- Zn2WO4 (space group C2/c), antisite W on the Zn sublattice: DD-RSH-CAM transition level above valence band (+3/+2) 0.04 eV, transition level below conduction band (+3/+2) 2.07 eV, transition level above valence band (+2/+1) 0.61 eV, transition level below conduction band (+2/+1) 1.50 eV, transition level above valence band (+1/0) 0.74 eV, transition level below conduction band (+1/0) 1.37 eV
- Si, Na migration by the interstitial mechanism, diamond-cubic, charge +1: RPA+ on HSE06's orbitals migration barrier (in all three dimensions) 1.19 eV
- Cd2SeS (space group P3m1): r²SCAN+rVV10 volume 26.7 Å³/atom
- L12 Ni3Ge (space group Pm-3m), dilute Ga solute: r²SCAN (remark: it replaces Ge; with a chemical potential of -0.98 eV for the replaced atom) heat of solution from its element -1.15 eV
- RbGd2CuSe4(0 0 1) (space group Cmcm), half a layer of RbCuSe termination above Se: r²SCAN+rVV10 surface energy 0.61 J/m2
- Ta2PtSe2S4 (space group C2/m): r²SCAN+rVV10 nearest neighbours (Pt–S) 2.33 Å, nearest neighbours (Pt–Se) 2.46 Å, nearest neighbours (Ta–S) 2.48 Å
- Nb6MoMn(1 0 1) (space group I4/mmm), Nb termination above Nb and Mn and, on the other side, Nb termination above Mo: r²SCAN mean surface energy 2.59 J/m², mean tensile surface stress averaged over directions 1.8 N/m
- MgNb2O4(1 1 0) (space group Pbcm), 2 Nb termination above 3 O: r²SCAN filled surface states above valence top 0.21 eV, empty surface states below conduction bottom 1.07 eV, tensile surface stress averaged over directions 2.6 N/m
- Mo(S0.1145Se0.8855)2 (space group R3m), configurationally random alloy: r²SCAN+rVV10 formation energy -0.78 eV/atom
- BaSr2SnO (space group P4/mmm), (110) surface, ending in half a plane of Sr over BaSnO: r²SCAN+rVV10 tensile surface stress averaged over directions 0.4 N/m
- Ba2Sc2O5(1 0 0) (space group Pbam), O termination above BaSc and O, from the bulk band edges: r²SCAN electron affinity 1.04 eV
- Cu2CdSiS4(0 0 1) (space group I-42m), half a layer of Cu termination above 2 S, from the bulk band edges: r²SCAN electron affinity 3.58 eV
- NaSmSe2 (space group R-3m), As-on-Se substitution, Δμ at the growth limit of lowest defect ΔHf: r²SCAN+rVV10 with HSE06 band edges formation energy with Fermi level in mid gap 0.96 eV
- TeSeO4 (space group Cc), Al on Te's site: HSE06 transition level above valence band (-1/-3) 2.88 eV, transition level below conduction band (-1/-3) 1.31 eV
- Ga3VO7 (space group R3m), O vacancy, site 9b at 0.2 0.8 0.77: r²SCAN with HSE06 band edges (remark: further charges may be stable; The perfect crystal gains by a distortion that a defect or a carrier set off in another calculation, so it is probably unstable at 0 K, and these numbers are for the undistorted form) transition level above valence band (+2/+1) 3.36 eV, transition level below conduction band (+2/+1) 1.64 eV, transition level above valence band (+1/0) 4.15 eV, transition level below conduction band (+1/0) 0.85 eV
- Sr3TiRuO7(1 0 1) (space group I4mm), O termination above Sr, O and TiO and, on the other side, Sr termination above O, Sr, O and RuO: r²SCAN mean surface energy 1.28 J/m², mean tensile surface stress averaged over directions 1.5 N/m
- Hg2ZnTe3 (space group Cc), Al on Zn's site, in the growth that favours it most: r²SCAN+rVV10 with HSE06 band edges (remark: further charges may be stable) formation energy with Fermi level in mid gap -0.08 eV
- KZn4P3 (space group R-3m): r²SCAN with HSE06 band edges p type limit above valence band -0.42 eV, n type limit below conduction band 0.38 eV
- alpha-quartz SiO2 (space group P3221), vacancy–vacancy complex (V_{O}–V_{O}): r²SCAN (remark: v_O–v_O(+2) may not be converged) binding energy (positive if they attract) (v_O(0) + v_O(+2) → v_O–v_O(+2)) 0.93 eV
- Mg3BN3 (space group P4/mmm), interstitial Mg, in the growth that favours it most: r²SCAN with HSE06 band edges (remark: further charges may be stable) formation energy with Fermi level at valence band top (charge +2) 2.37 eV
- CuCdGaS3 (space group Cm), antisite Cd on the Cu sublattice: HSE06 transition level above valence band (+1/0) 1.39 eV, transition level below conduction band (+1/0) 0.02 eV
- GaPoBr (space group P21/c), Sn-on-Ga substitution: r²SCAN+rVV10 with HSE06 band edges zero phonon line (hole capture at charge 0) 1.18 eV, relaxation energy (hole capture at charge 0) 0.49 eV, mean phonon energy (hole capture at charge 0) 11 meV, lower bound on the Huang Rhys factor (hole capture at charge 0) 44.4, classical barrier to nonradiative capture (hole capture at charge 0) 0.24 eV, emission peak if radiative (hole capture at charge 0) 0.69 eV
- Ge2SiO6 (space group C2/c), Sb-on-Ge substitution: HSE06 transition level above valence band (+1/0) 3.40 eV, transition level below conduction band (+1/0) 2.50 eV, transition level above valence band (0/-1) 3.50 eV, transition level below conduction band (0/-1) 2.40 eV
- Y5In2Bi2 (space group Cmce), dilute Zr solute: r²SCAN+rVV10 (remark: it replaces Y) heat of solution at saturation 0.26 eV, change of volume -10.3 Å³ per solute atom, solute moment 1.0 μB